Relaxed structures from a DFT study of these cases:
- an O vacancy with added N near the interface of monoclinic HfO2(001) on amorphous SiO2
- an O vacancy near the interface of monoclinic HfO2(001) on amorphous SiO2

They can include metastable forms and reference structures, such as a clean host or a free molecule. Learned potentials proposed many of the starting structures, and made any amorphous part.

A periodic cell (Hf50NO177Si39, charge -1), relaxed in r2SCAN:
267
Lattice="11.4649 0 0 0.1224 11.5557 0 0 0 26.6217" pbc="T T T"
O 10.491 1.838 0.104
O 0.525 4.086 0.053
O 2.87 8.648 0.091
O 7.93 8.847 0.113
O 3.446 11.326 0.085
O 1.155 6.736 0.195
O 6.15 4.17 0.296
O 2.767 2.302 0.505
O 9.643 5.302 0.531
O 0.579 9.318 0.513
O 7.445 0.262 0.618
Hf 5.669 11.415 0.708
O 5.442 7.025 0.754
Hf 3.533 6.787 0.969
Hf 9.987 9.024 0.985
Hf 0.774 2.24 1.231
Hf 7.755 4.497 1.243
Hf 9.115 0.794 1.408
Hf 4.728 3.2 1.393
Hf 0.129 5.589 1.591
Hf 2.404 10.106 1.555
O 3.61 4.9 1.744
Hf 6.816 7.989 1.683
O 1.189 0.322 1.771
O 8.312 2.696 1.805
O 5.859 9.736 1.889
O 10.626 7.36 1.997
O 5.471 1.449 2.359
O 10.127 10.695 2.394
O 0.911 3.779 2.544
O 7.744 6.17 2.457
O 3.291 8.364 2.563
O 10.81 1.752 2.743
O 8.61 8.674 2.72
O 6.294 4.022 2.818
O 1.688 6.283 2.803
O 3.863 10.976 2.769
O 3.546 2.861 3.23
O 10.328 5.124 3.234
O 8.137 0.566 3.28
O 1.248 9.746 3.269
O 5.884 7.587 3.491
Hf 0.214 0.014 3.664
Hf 7.148 2.306 3.701
Hf 2.617 4.625 3.704
Hf 9.492 6.981 3.72
Hf 4.838 9.361 3.755
Hf 3.977 1.064 4.041
Hf 1.774 7.94 4.135
Hf 8.668 10.309 4.104
Hf 10.854 3.361 4.173
Hf 6.319 5.693 4.179
O 1.941 0.791 4.404
O 8.854 3.041 4.514
O 4.322 5.395 4.465
O 6.656 10.035 4.456
O 11.229 7.564 4.555
O 5.872 1.328 5.034
O 10.551 10.562 5.04
O 1.314 3.643 5.098
O 8.223 5.936 5.11
O 3.65 8.259 5.153
O 11.158 1.476 5.339
O 4.378 10.735 5.348
O 6.602 3.797 5.384
O 2.066 6.086 5.4
O 8.954 8.398 5.366
O 3.602 2.047 5.907
O 1.364 8.978 5.915
O 8.281 11.315 5.917
O 10.498 4.385 5.965
O 5.953 6.604 6.037
Hf 1.6 1.738 6.298
Hf 6.283 10.965 6.308
Hf 8.47 4.068 6.381
Hf 3.928 6.359 6.382
Hf 10.851 8.622 6.35
Hf 9.906 0.423 6.722
Hf 5.332 2.762 6.739
Hf 0.779 5.064 6.792
Hf 7.699 7.346 6.797
Hf 3.109 9.653 6.753
O 2.145 11.448 7.041
O 8.995 2.248 7.142
O 4.363 4.536 7.134
O 6.729 9.142 7.107
O 11.323 6.859 7.222
O 10.888 10.281 7.636
O 6.212 1.042 7.659
O 1.659 3.346 7.705
O 8.592 5.674 7.757
O 4.006 7.956 7.757
O 4.78 10.517 7.936
O 0.107 1.286 7.955
O 7.02 3.613 7.99
O 2.444 5.923 8.023
O 9.355 8.204 8.026
O 8.813 0.076 8.508
O 4.278 2.429 8.546
O 2.004 9.295 8.502
O 11.185 4.709 8.621
O 6.646 7.04 8.639
Hf 7.915 1.892 8.915
Hf 1.091 11.106 8.886
Hf 3.312 4.215 8.985
Hf 5.662 8.806 8.954
Hf 10.229 6.511 9.069
Hf 4.708 0.598 9.294
Hf 0.163 2.891 9.385
Hf 9.37 9.833 9.362
Hf 2.486 7.542 9.468
Hf 7.086 5.275 9.552
O 2.713 0.24 9.675
O 7.392 9.506 9.757
O 9.651 2.414 9.886
O 5.075 4.866 9.862
O 0.519 7.113 9.921
O 11.247 10.128 10.197
O 6.592 0.845 10.251
O 2.035 3.155 10.302
O 9.053 5.314 10.348
O 4.402 7.753 10.382
O 0.47 0.981 10.549
O 7.346 3.279 10.538
O 5.14 10.236 10.521
O 2.791 5.602 10.606
O 9.679 7.909 10.729
O 4.323 1.607 11.085
O 2.092 8.857 11.106
O 8.963 10.982 11.123
O 11.274 3.845 11.276
Hf 2.318 1.204 11.536
N 6.75 6.144 11.494
Hf 9.224 3.65 11.595
Hf 4.775 5.916 11.636
Hf 7.06 10.469 11.618
Hf 0.097 8.246 11.718
Hf 6.138 2.206 11.799
Hf 10.745 11.546 11.827
Hf 3.842 9.459 11.895
Hf 1.572 4.597 12.034
Hf 8.373 7.059 12.413
O 3.021 11.14 12.371
O 5.007 3.834 12.51
O 7.595 8.844 12.47
O 1.473 6.878 12.553
O 11 9.848 12.708
O 9.645 1.644 12.82
O 7.203 0.676 12.89
O 2.534 2.881 12.854
O 3.996 7.741 13.029
O 7.615 3.079 13.061
O 9.381 4.943 13.104
O 5.451 10.502 13.092
O 0.693 0.664 13.152
O 10.512 7.09 13.207
O 3.288 5.39 13.293
O 4.76 1.581 13.634
Si 3.988 3.09 13.553
Si 2.716 6.882 13.587
Si 8.251 1.708 13.653
O 0.5 4.793 13.673
Si 10.611 5.598 13.947
Si 5.019 0.032 14.248
O 1.584 9.818 14.271
O 8.083 6.917 14.411
Si 0.822 11.288 14.46
O 3.864 3.505 15.07
O 2.269 7.391 15.07
O 3.927 10.997 15.102
O 10.778 11.037 15.058
O 8.193 1.673 15.282
O 6.127 0.231 15.403
Si 1.58 8.784 15.532
O 10.424 5.4 15.557
O 8.924 9.146 15.595
O 1.519 0.406 15.715
Si 8.226 7.674 15.797
O 11.492 8.64 15.945
Si 10.335 9.792 16.006
Si 6.88 1.378 16.234
Si 2.886 11.101 16.313
O 5.985 2.73 16.441
O 6.763 7.843 16.447
Si 4.592 3.575 16.491
O 2.407 9.583 16.696
O 4.775 5.151 16.787
O 9.049 6.929 17.016
Si 10.269 5.877 17.086
O 3.52 2.965 17.528
O 10.258 10.359 17.507
O 3.401 0.304 17.582
O 0.17 6.589 17.592
O 7.202 0.784 17.708
O 4.56 7.711 17.674
Si 6.069 8.325 17.8
Si 4.206 6.144 17.936
O 6.296 9.914 17.874
O 2.629 5.974 18.141
O 10.027 4.71 18.239
Si 3.069 1.68 18.377
O 1.493 1.7 18.707
Si 7.027 11.085 18.717
Si 1.219 6.382 18.791
Si 10.066 10.593 19.075
O 6.641 7.723 19.211
O 4.987 5.665 19.269
O 8.465 10.678 19.37
O 10.726 0.385 19.491
O 1.375 7.738 19.64
O 3.969 1.727 19.703
Si 10.718 4.404 19.704
O 0.661 5.207 19.753
Si 0.381 1.48 19.868
O 10.761 9.383 19.91
O 5.953 11.388 19.886
O 11.023 2.854 20.003
Si 6.142 6.45 20.071
O 7.39 5.478 20.337
Si 0.745 8.935 20.494
O 1.821 10.159 20.46
Si 4.823 0.794 20.697
O 9.8 4.88 20.956
O 1.189 1.03 21.224
O 5.842 1.731 21.516
O 5.462 6.838 21.502
O 3.685 0.005 21.579
Si 8.33 5.033 21.574
Si 2.199 11.262 21.603
O 5.216 4.208 21.987
O 0.562 8.493 22.047
O 7.746 3.612 22.161
Si 6.244 3.017 22.382
Si 5.025 5.71 22.578
O 8.29 6.207 22.715
O 1.712 10.623 23.035
O 3.532 5.842 23.113
Si 0.742 9.342 23.413
O 6.055 2.49 23.91
O 5.993 5.827 23.869
O 10.764 9.815 23.941
Si 7.379 6.612 24.015
O 10.116 0.701 24.328
O 7.089 8.173 24.269
O 11.23 2.982 24.416
O 1.692 4.687 24.358
O 8.267 10.411 24.495
O 3.526 1.437 24.586
Si 3.202 5.185 24.57
O 1.329 8.411 24.595
O 10.69 5.497 24.755
Si 9.796 10.765 24.802
Si 4.8 2.439 24.908
O 4.127 3.898 24.927
Si 0.318 4.359 25.068
Si 11.086 1.607 25.207
O 8.13 6.031 25.332
Si 7.257 9.424 25.307
O 1.12 1.054 25.652
O 3.435 6.231 25.717
O 5.928 10.213 25.723
Si 9.68 6.221 25.786
Si 2.751 1.093 25.975
O 10.129 7.733 25.997
Si 1.37 8.222 26.197
O 5.21 1.839 26.375
O 9.967 10.766 26.417

A periodic cell (Hf50NO177Si39, charge +3), relaxed in r2SCAN:
267
Lattice="11.4649 0 0 0.1224 11.5557 0 0 0 26.6217" pbc="T T T"
O 0.54 4.07 0.013
O 2.922 8.634 0.041
O 10.502 1.823 0.051
O 7.971 8.867 0.101
O 3.46 11.312 0.068
O 1.222 6.726 0.208
O 6.125 4.156 0.265
O 2.796 2.291 0.471
O 0.627 9.3 0.461
O 7.468 0.27 0.569
O 9.689 5.284 0.552
O 5.549 7.026 0.644
Hf 5.7 11.4 0.612
Hf 3.644 6.796 0.859
Hf 10.03 9.019 0.923
Hf 0.795 2.24 1.155
Hf 7.751 4.518 1.167
Hf 9.142 0.794 1.331
Hf 4.715 3.186 1.325
Hf 0.169 5.584 1.542
Hf 2.424 10.091 1.492
Hf 6.862 8.003 1.636
O 1.212 0.313 1.744
O 8.315 2.713 1.766
O 3.668 4.954 1.779
O 5.874 9.733 1.869
O 10.678 7.367 1.992
O 5.491 1.472 2.342
O 7.779 6.173 2.444
O 10.15 10.709 2.365
O 0.949 3.773 2.507
O 3.302 8.356 2.538
O 10.837 1.762 2.698
O 8.644 8.676 2.7
O 6.316 4.048 2.787
O 3.867 10.97 2.759
O 1.666 6.259 2.87
O 8.142 0.566 3.224
O 3.525 2.843 3.164
O 10.357 5.123 3.22
O 1.26 9.736 3.236
O 5.848 7.544 3.423
Hf 0.246 0.008 3.586
Hf 7.169 2.31 3.603
Hf 2.668 4.625 3.658
Hf 9.536 6.975 3.658
Hf 4.856 9.351 3.694
Hf 3.996 1.067 3.963
Hf 8.692 10.325 4.027
Hf 10.905 3.365 4.082
Hf 6.358 5.693 4.129
Hf 1.799 7.944 4.083
O 1.968 0.791 4.4
O 6.682 10.008 4.436
O 8.898 3.02 4.488
O 4.371 5.277 4.6
O 11.258 7.571 4.559
O 5.876 1.336 5.002
O 10.57 10.558 5.006
O 1.329 3.661 5.08
O 8.253 5.939 5.112
O 3.682 8.237 5.157
O 11.186 1.485 5.304
O 4.397 10.736 5.326
O 6.644 3.797 5.354
O 2.119 6.097 5.448
O 8.976 8.412 5.353
O 3.607 2.168 5.853
O 10.54 4.43 5.92
O 1.393 9.019 5.889
O 8.302 11.364 5.862
O 6.001 6.693 5.981
Hf 1.62 1.751 6.234
Hf 6.311 10.972 6.237
Hf 8.56 4.043 6.27
Hf 10.884 8.684 6.267
Hf 3.99 6.404 6.36
Hf 9.934 0.452 6.629
Hf 5.37 2.722 6.631
Hf 0.819 5.07 6.721
Hf 7.742 7.39 6.732
Hf 3.129 9.688 6.702
O 2.168 11.479 7.034
O 6.779 9.178 7.116
O 9.099 2.275 7.166
O 11.374 6.897 7.205
O 4.825 4.768 7.496
O 6.195 1.056 7.612
O 10.889 10.331 7.606
O 1.681 3.397 7.706
O 8.515 5.64 7.834
O 4.008 7.996 7.766
O 0.127 1.319 7.934
O 7.069 3.465 7.857
O 4.794 10.543 7.921
O 2.532 5.88 8.042
O 9.379 8.222 8.022
O 8.784 0.088 8.441
O 4.264 2.474 8.468
O 2.03 9.332 8.503
O 11.091 4.705 8.601
O 6.541 7.05 8.561
Hf 1.088 11.13 8.848
Hf 7.955 1.878 8.889
Hf 6.512 5.105 8.858
Hf 10.323 6.565 8.925
Hf 5.667 8.865 8.906
Hf 3.26 4.183 9.022
Hf 4.689 0.643 9.24
Hf 0.125 2.885 9.342
Hf 9.352 9.917 9.269
Hf 2.529 7.599 9.412
O 2.705 0.291 9.64
O 7.411 9.491 9.742
O 0.589 7.139 9.821
O 9.649 2.373 9.934
O 5.021 4.763 10.123
O 6.573 0.909 10.222
O 11.216 10.081 10.162
O 1.947 3.164 10.318
O 4.457 7.688 10.442
O 0.439 0.948 10.54
O 7.433 3.383 10.53
O 5.129 10.236 10.505
O 2.755 5.567 10.693
O 7.393 5.886 10.797
O 9.767 7.503 10.81
O 4.3 1.685 11.034
O 2.118 8.781 11.122
O 8.939 11.005 11.076
O 11.16 3.93 11.223
Hf 2.298 1.183 11.514
Hf 7.024 10.496 11.573
Hf 9.235 3.393 11.73
Hf 0.145 8.145 11.68
Hf 6.1 2.281 11.765
Hf 4.455 5.896 11.772
N 6.781 6.226 11.819
Hf 10.745 11.427 11.82
Hf 3.869 9.436 11.926
Hf 1.462 4.526 12.096
O 3.002 11.101 12.298
O 7.52 8.799 12.379
O 4.971 3.895 12.604
O 1.398 6.77 12.581
O 10.863 9.682 12.637
Hf 8.605 7.22 12.715
O 7.162 0.683 12.835
O 9.591 1.638 12.833
O 2.517 2.854 12.847
O 9.313 5.056 12.931
O 0.654 0.581 13.122
O 7.587 3.063 13.103
O 3.893 7.656 13.052
O 5.439 10.48 13.082
O 3.164 5.351 13.38
O 10.57 7.085 13.443
O 4.774 1.575 13.566
Si 3.956 3.047 13.611
Si 8.172 1.659 13.704
O 0.352 4.636 13.694
Si 2.591 6.854 13.684
Si 10.522 5.519 14.022
Si 5.006 0.03 14.241
O 1.499 9.781 14.276
Si 0.782 11.272 14.49
O 8.151 6.988 14.581
O 10.709 11.024 14.992
O 3.846 11.064 15.017
O 3.775 3.405 15.124
O 2.15 7.383 15.128
O 8.155 1.626 15.307
O 6.104 0.217 15.388
O 10.248 5.24 15.588
Si 1.531 8.816 15.607
O 1.462 0.392 15.73
O 8.906 9.195 15.763
Si 8.285 7.702 16.018
O 11.473 8.737 16.11
Si 10.314 9.89 16.113
Si 6.826 1.356 16.281
Si 2.885 11.141 16.31
O 5.94 2.714 16.414
Si 4.548 3.563 16.538
O 6.804 7.759 16.594
O 4.743 5.15 16.737
O 2.463 9.606 16.676
Si 10.307 5.774 17.14
O 9.183 6.936 17.131
O 3.444 0.36 17.527
O 0.301 6.395 17.454
O 10.282 10.608 17.533
O 3.514 2.991 17.62
O 7.147 0.78 17.74
O 4.565 7.703 17.712
Si 6.058 8.331 17.893
O 6.299 9.917 17.855
Si 4.264 6.12 17.962
O 2.707 5.925 18.231
O 10.054 4.669 18.322
Si 3.077 1.67 18.433
O 1.503 1.617 18.753
Si 1.262 6.361 18.764
Si 7.013 11.064 18.752
Si 10.066 10.671 19.132
O 5.147 5.619 19.215
O 6.64 7.786 19.309
O 8.459 10.682 19.381
O 1.341 7.794 19.486
O 10.696 0.438 19.647
O 3.988 1.67 19.742
Si 10.774 4.414 19.795
O 0.676 5.276 19.799
O 10.766 9.408 19.863
O 5.936 11.313 19.918
Si 0.42 1.478 19.965
O 11.14 2.887 20.099
Si 6.21 6.446 20.105
O 7.486 5.523 20.388
Si 0.751 8.943 20.436
O 1.833 10.163 20.451
Si 4.84 0.738 20.742
O 9.866 4.879 21.046
O 1.245 1.017 21.3
O 5.887 1.673 21.527
O 5.471 6.795 21.509
Si 8.383 5.012 21.629
Si 2.23 11.222 21.631
O 3.837 11.51 21.633
O 5.26 4.16 21.967
O 0.576 8.452 21.981
O 7.79 3.573 22.155
Si 6.293 2.974 22.363
Si 5.045 5.652 22.564
O 8.325 6.136 22.82
O 1.734 10.552 23.046
O 3.539 5.771 23.067
Si 0.762 9.265 23.366
O 6.093 2.474 23.906
O 5.977 5.771 23.89
O 10.79 9.733 23.935
Si 7.365 6.539 24.069
O 10.163 0.649 24.271
O 1.68 4.689 24.328
O 7.106 8.109 24.299
O 11.237 2.958 24.368
O 3.557 1.384 24.547
Si 3.204 5.132 24.516
O 8.295 10.377 24.46
O 1.347 8.319 24.55
O 10.662 5.462 24.741
Si 9.83 10.721 24.749
Si 4.819 2.403 24.862
O 4.104 3.84 24.927
Si 0.31 4.336 25.019
Si 11.103 1.58 25.145
Si 7.291 9.393 25.268
O 8.096 5.978 25.432
O 1.14 1.063 25.647
O 3.467 6.179 25.671
O 5.956 10.182 25.69
Si 9.677 6.181 25.787
Si 2.774 1.075 25.931
O 10.141 7.69 26.002
Si 1.42 8.191 26.147
O 5.221 1.806 26.346
O 9.994 10.754 26.38

A periodic cell (Hf50NO177Si39, charge +4, net moment 1 μB), relaxed in r2SCAN:
267
Lattice="11.4649 0 0 0.1224 11.5557 0 0 0 26.6217" pbc="T T T"
O 0.527 4.078 0.006
O 3.428 11.313 0.038
O 10.497 1.813 0.071
O 1.251 6.724 0.121
O 2.904 8.648 0.086
O 7.952 8.82 0.118
O 6.144 4.158 0.26
O 0.585 9.292 0.435
O 2.76 2.271 0.494
O 9.668 5.251 0.53
O 7.364 0.314 0.629
O 5.347 7.017 0.712
Hf 5.477 11.386 0.798
Hf 9.991 8.969 0.961
Hf 3.464 6.809 1.106
Hf 0.787 2.214 1.169
Hf 7.763 4.446 1.183
Hf 9.212 0.75 1.396
Hf 4.732 3.194 1.353
Hf 2.365 10.093 1.526
Hf 0.116 5.526 1.566
Hf 6.804 7.911 1.621
O 1.172 0.289 1.746
O 8.278 2.603 1.732
O 3.622 4.881 1.736
O 5.889 9.676 1.882
O 10.69 7.327 1.983
O 5.498 1.409 2.326
O 7.74 6.12 2.405
O 10.154 10.644 2.392
O 0.917 3.74 2.513
O 3.283 8.355 2.567
O 10.789 1.708 2.695
O 8.62 8.615 2.694
O 3.925 10.968 2.651
O 6.311 3.973 2.778
O 1.731 6.263 2.754
O 8.136 0.503 3.226
O 3.572 2.827 3.204
O 10.347 5.084 3.196
O 1.258 9.717 3.253
O 5.871 7.528 3.446
Hf 0.338 11.532 3.647
Hf 7.153 2.252 3.651
Hf 2.636 4.58 3.681
Hf 9.507 6.943 3.687
Hf 4.867 9.316 3.725
Hf 3.973 1.03 4.011
Hf 10.88 3.317 4.129
Hf 6.329 5.64 4.138
Hf 1.771 7.909 4.137
Hf 8.671 10.26 4.077
O 1.949 0.753 4.376
O 6.668 9.976 4.449
O 8.874 2.997 4.455
O 4.327 5.35 4.463
O 11.235 7.521 4.556
O 5.867 1.285 5
O 10.555 10.52 5.033
O 1.322 3.611 5.075
O 8.233 5.902 5.064
O 3.659 8.223 5.142
O 11.161 1.442 5.306
O 6.615 3.748 5.34
O 4.375 10.707 5.298
O 2.067 6.055 5.397
O 8.962 8.363 5.351
O 3.59 2.033 5.868
O 10.513 4.366 5.92
O 1.367 8.962 5.901
O 8.285 11.289 5.895
O 5.971 6.572 6.011
Hf 1.595 1.718 6.269
Hf 8.503 4.011 6.293
Hf 10.854 8.629 6.321
Hf 6.288 10.934 6.28
Hf 3.944 6.335 6.362
Hf 9.908 0.4 6.694
Hf 5.322 2.708 6.673
Hf 7.708 7.322 6.749
Hf 3.12 9.646 6.722
Hf 0.778 5.049 6.766
O 2.143 11.436 7.016
O 8.997 2.218 7.126
O 4.418 4.523 7.148
O 6.74 9.107 7.094
O 11.341 6.861 7.229
O 6.205 1.013 7.635
O 10.885 10.265 7.636
O 1.645 3.354 7.695
O 8.564 5.605 7.717
O 4.012 7.941 7.754
O 0.102 1.289 7.935
O 6.998 3.524 7.916
O 4.787 10.492 7.911
O 2.464 5.891 8.038
O 9.36 8.176 8.032
O 8.83 0.059 8.51
O 4.268 2.408 8.502
O 2.02 9.303 8.488
O 11.107 4.71 8.622
O 6.635 6.99 8.622
Hf 7.912 1.832 8.903
Hf 3.303 4.159 8.947
Hf 5.694 8.792 8.928
Hf 1.091 11.121 8.868
Hf 10.305 6.563 9.025
Hf 6.99 5.106 9.214
Hf 4.694 0.578 9.273
Hf 0.134 2.883 9.373
Hf 2.529 7.582 9.407
Hf 9.393 9.828 9.365
O 2.7 0.26 9.65
O 7.412 9.492 9.736
O 9.609 2.459 9.889
O 5.08 4.896 9.892
O 0.585 7.114 9.869
O 6.582 0.821 10.245
O 11.284 10.124 10.204
O 1.988 3.175 10.293
O 8.739 5.434 10.404
O 4.483 7.663 10.403
O 0.441 0.997 10.542
O 7.325 3.291 10.522
O 5.135 10.2 10.502
O 2.802 5.565 10.664
O 9.798 7.856 10.773
O 4.311 1.629 11.046
O 2.165 8.811 11.092
O 8.969 10.946 11.132
N 7.673 5.997 11.151
O 11.203 3.887 11.263
Hf 2.306 1.204 11.53
Hf 4.492 5.886 11.617
Hf 7.051 10.464 11.604
Hf 9.203 3.525 11.691
Hf 0.205 8.258 11.699
Hf 6.112 2.193 11.79
Hf 10.757 11.509 11.849
Hf 3.893 9.466 11.941
Hf 1.49 4.546 12.088
O 3.009 11.119 12.312
O 7.457 8.744 12.388
O 5.009 3.903 12.471
O 1.456 6.81 12.546
Hf 8.665 7.242 12.693
O 10.948 9.779 12.684
O 9.623 1.69 12.795
O 2.553 2.883 12.841
O 7.22 0.677 12.861
O 9.412 5.051 13.023
O 3.974 7.649 12.992
O 0.696 0.634 13.136
O 7.606 3.084 13.074
O 5.449 10.541 13.085
O 3.238 5.358 13.286
O 10.611 7.136 13.412
O 4.807 1.635 13.581
Si 4.006 3.133 13.562
Si 2.669 6.86 13.629
Si 8.229 1.698 13.687
O 0.468 4.721 13.73
Si 10.611 5.566 14.047
Si 5.033 0.084 14.259
O 1.567 9.809 14.257
O 8.084 6.932 14.527
Si 0.821 11.289 14.485
O 10.749 11.039 14.991
O 3.897 3.551 15.066
O 2.232 7.397 15.076
O 3.884 11.122 15.05
O 8.205 1.677 15.294
O 6.146 0.265 15.39
O 10.332 5.318 15.61
Si 1.589 8.819 15.569
O 8.953 9.14 15.594
O 1.482 0.399 15.745
Si 8.248 7.701 15.939
O 11.52 8.724 16.041
Si 10.332 9.848 16.039
Si 6.881 1.405 16.27
Si 2.902 11.151 16.329
O 5.996 2.763 16.416
Si 4.607 3.613 16.517
O 6.787 7.862 16.55
O 2.496 9.604 16.664
O 4.795 5.185 16.808
O 9.117 6.957 17.094
Si 10.285 5.842 17.157
O 3.528 2.989 17.527
O 0.245 6.502 17.532
O 10.203 10.499 17.486
O 3.416 0.353 17.583
O 7.189 0.819 17.73
O 4.56 7.737 17.712
Si 6.048 8.382 17.876
O 6.274 9.97 17.88
Si 4.238 6.163 17.985
O 2.671 5.959 18.203
O 10.017 4.727 18.328
Si 3.071 1.721 18.405
O 1.496 1.73 18.727
Si 1.244 6.383 18.799
Si 7.016 11.121 18.75
Si 10.05 10.665 19.079
O 5.051 5.697 19.302
O 6.62 7.821 19.298
O 8.454 10.716 19.39
O 10.718 0.44 19.515
O 1.36 7.785 19.576
O 3.976 1.763 19.726
Si 10.734 4.44 19.791
O 0.662 5.265 19.808
O 10.758 9.424 19.848
Si 0.386 1.519 19.897
O 5.947 11.42 19.917
O 11.051 2.897 20.079
Si 6.163 6.516 20.128
O 7.432 5.577 20.407
Si 0.731 8.972 20.443
O 1.817 10.186 20.452
Si 4.814 0.818 20.723
O 9.827 4.918 21.052
O 1.192 1.055 21.25
O 3.679 0.022 21.601
O 5.822 1.741 21.577
Si 8.347 5.071 21.631
O 5.459 6.867 21.565
Si 2.197 11.283 21.595
O 5.18 4.223 22.02
O 0.517 8.526 22.003
O 7.732 3.649 22.182
Si 6.239 3.046 22.39
Si 5.017 5.722 22.603
O 8.284 6.202 22.829
O 1.7 10.64 23.035
O 3.522 5.87 23.169
Si 0.759 9.341 23.365
O 6.061 2.57 23.95
O 5.942 5.804 23.939
Si 7.325 6.587 24.078
O 10.818 9.754 24.056
O 10.106 0.653 24.311
O 1.625 4.657 24.291
O 6.994 8.146 24.344
O 11.183 2.949 24.372
Si 3.122 5.119 24.529
O 1.41 8.381 24.516
O 8.278 10.349 24.471
O 3.528 1.47 24.553
O 10.627 5.46 24.727
Si 9.793 10.728 24.79
Si 4.803 2.458 24.912
O 4.073 3.915 25.036
Si 0.255 4.324 25.013
Si 11.077 1.576 25.156
Si 7.27 9.406 25.314
O 8.067 6.036 25.439
O 1.116 1.055 25.634
O 3.193 6.198 25.767
Si 9.649 6.177 25.781
O 6.016 10.291 25.816
Si 2.748 1.097 25.919
O 10.155 7.67 26.017
Si 1.433 8.248 26.102
O 5.178 1.819 26.382
O 9.863 10.78 26.447
